Calculated properties

HSE06-D3(BJ)//r²SCAN+rVV10 with a ωB97M-V cluster correction run on α-cristobalite SiO2(101) with 4.9 single silanols per nm², reaction O-Ga(NMe2)2* + NH3 → O-Ga(NH2)(NMe2)* + HNMe2 (co-reactant's ligand exchange; following O-H* + Ga(NMe2)3 → O-Ga(NMe2)2* + HNMe2; the grafted Ga is bonded to one O and one OH of the surface), 1.63 nm² cell (remark: r2SCAN+rVV10 missed its lab check on barriers; a barrierless path may exist; a higher saddle may lie on the way; the path ends above the lowest product, and the step's own rise may be far lower; the saddle covers only a later part of the step) finished: overall energy barrier including desorption (largest rise from any state to a subsequent one) = 1.42 eV
BEEF-vdW on rescaled rev-vdW-DF2 geometries run on N out-diffusion at the Mo(111) surface, the most weakly bound atom of an adsorbed layer of 9.7 N atoms/nm² (5 per cell), with the others left on the surface, from its most stable site up to 2.15 Å deep to that on the surface (remark: not checked against measurements; the layer reconstructs the surface, and other reconstructions may be lower; metastable, as a structure with one of the layer's atoms under the surface lies lower; a whole plane shifted sideways, so it may depend on the slab's size; the saddle leads to a state with another adatom moved) finished: effective barrier for the overall process, ZPE not included = 1.14 eV
RPBE on rescaled rev-vdW-DF2 geometries run on inward N diffusion at Ru(10-11), the most weakly bound atom of an adsorbed layer of 4.5 N atoms/nm² (3 per cell), with the others left on the surface, from its most stable site on the surface to that up to 2.15 Å deep (remark: not checked against measurements) finished: effective barrier for the overall process, ZPE not included = 1.85 eV
HSE06-D3(BJ)//r²SCAN+rVV10 run on hydroxylated monoclinic ZrO2(-111), with 4.5 bridging OH per nm², reaction O-H* + Ta(NMe2)5 → O-Ta(NMe2)4* + HNMe2 (first ligand exchange), 1.33 nm² cell (remark: r2SCAN+rVV10 missed its lab check on barriers; the path ends above the lowest product, and the step's own rise may be far lower) finished: overall energy barrier including desorption (largest rise from any state to a subsequent one) = 0.77 eV